Calculated properties

* an isolated pair of neutral F and Nb atoms, lowest electronic state found, positive if the Nb end is positive: scalar-relativistic r2SCAN dipole moment (0.2 Å apart) 2.21 D, dipole moment (0.25 Å apart) 2.55 D, dipole moment (0.3 Å apart) 2.93 D, dipole moment (0.35 Å apart) 3.18 D, dipole moment (0.4 Å apart) 3.23 D, dipole moment (0.45 Å apart) 3.08 D
* clean (-111)-oriented slab of monoclinic ZrO2, reaction Zr* + Hdmae(g) → Zr(dmae)* + H* (on O) (dmae = 2-dimethylaminoethoxide) at a top Zr atom (originally bonded to 6 O), 1.33 nm² slab cell: HSE06-D3(BJ)//r2SCAN+rVV10 (remark: not checked against measurements) reaction energy of the ligand's uptake -2.58 eV
* 3C-SiC in F-43m, W on C's site, charge +4, W relaxed off the site, like an interstitial beside a vacancy, no free-carrier scattering, 1e20 defects/cm³: HSE06 (partly with r2SCAN force constants) + T-matrix and Boltzmann transport (remark: the same calculation in r2SCAN missed its lab check on dopants that give free carriers; may not be converged in the phonon mesh) lattice thermal conductivity at 300 K (with only the defect's mass change) 171 W/(m K)
* clean Mo(110), surface Mo atom (bonded to 10 Mo, and to Si of the adsorbate; level with the adsorbate-free surface's top heavy atom; one of 2 alike) beside reacted SiH2 (split into SiH (on Mo) and H (on Mo)), areal coverage of 0.89 per square nanometer: r2SCAN ΔSCF on r2SCAN+rVV10 geometries (remark: its lab check passed, but had no case like this; other products may be lower) core-level Mo 3d5/2 binding energy (from the Fermi level, calibrated to one measured line) 227.59 eV, core-level Mo 3d5/2 binding-energy shift (relative to the substrate's own line) -0.31 eV, initial-state part of the Mo 3d5/2 shift (relative to the substrate's own line) -0.26 eV, final-state (screening) part of the Mo 3d5/2 shift (relative to the substrate's own line) -0.05 eV
* an O vacancy in amorphous In-Ga oxide (In:Ga = 1:2), 180-atom sample no. 3: r2SCAN (remark: a learned potential made the glass; not checked against measurements; the RPA puts such levels lower in energy) transition level below conduction band (+2/0, between each charge's most stable site) -0.34 eV
* oxygen vacancy near the a-Al2O3/a-SiO2 interface, interface 1, depth 1.2 Å into a-Al2O3, 3 aluminum neighbors: TASK (remark: one site in one model; a metastable level in HSE06; the same calculation in HSE06 missed its lab check) transition level above valence band of amorphous Al2O3 (+1/0) 2.91 eV
* amorphous InGaZnO4, O atom (of a hydroxyl; neighbours Zn at 2.02 Å (which has 5 O), Zn at 2.08 Å (4 O), In at 2.39 Å (6 O); H at 0.979 Å; 0.98 Å from the defect) at interstitial H (charge +1; as a hydroxyl; nearest metals Zn at 2.4 Å, Zn at 2.5 Å, Zn at 2.5 Å, In at 2.7 Å and Ga at 2.9 Å): r2SCAN ΔSCF (remark: a learned potential made the glass; without the cell's charged background, about 0.2 eV higher per unit of positive charge) core-level O 1s binding-energy shift (relative to its element's mean in the defect-free film) 1.15 eV
* otherwise bare amorphous HfO2 slab carrying 0.8 adsorbed HF per nm², 1.20 nm² slab cell: r2SCAN+rVV10 (remark: one patch of a glass that a learned potential made) shift of the vacuum level from the unmodified surface (against the potential deep in the slab) -0.05 eV
* freestanding Hf0.5Zr0.5O2 membrane with (010) faces and 6 cation layers, derived from the antipolar orthorhombic Pbca polymorph, orientation given for a 10.0 Å × 5.2 Å × 5.1 Å cell, alternating hafnium and zirconium planes, biaxial strain ε = +1.5%, bare surfaces: one-shot HSE06 on r2SCAN+rVV10 orbitals and geometries (remark: not checked against measurements) surface energy (mean of both faces, relative to the equally strained crystal) 1.50 J/m², energy relative to the bulk monoclinic (P21/c) phase without strain 481.7 meV per cation, energy of the equally strained crystal that it was cut from relative to the bulk monoclinic (P21/c) phase without strain 73.3 meV per cation
* c-indium oxide, indium vacancy defect, charge -3, on the In site with 6 O at 2.18 Å, atom: O with 3 In at 2.04 to 2.13 Å, 2.5 Å from the defect: PBEsol ΔSCF on r2SCAN geometries (remark: such values missed their lab check) core-level O 1s binding-energy shift (relative to the perfect crystal) -1.70 eV
* reaction RhCp(CO)2* → Rh(CO)2* + (Cp)* on Rh(111) precovered with 5.7 NH per nm², slab cell with a surface area of 1.57 nm²: r2SCAN+rVV10//rev-vdW-DF2 (remark: the same calculation in rev-vdW-DF2 missed its lab check on clean surfaces' barriers; the barrier may be too high, as the path starts above the reactants' lowest state; DFT didn't follow the whole path; the slab's lower magnetic state isn't used) activation barrier from the adsorbed reactant 0.99 eV, energy of the transition state relative to the gas-phase reactant -1.94 eV
* wz-AlN:Be,Ge with 16.7% Be and 16.7% Ge as percentages of all cation sites, single-domain, fully relaxed Al32Be8Ge8N48 supercell, one special quasi-random structure: r2SCAN+rVV10 (remark: this method missed its lab check) piezoelectric constant d33 3.8 pm/V, piezoelectric constant d31 -1.5 pm/V, piezoelectric constant d15 -1.9 pm/V, piezoelectric constant d33,f of a clamped film (along c) 2.98 pm/V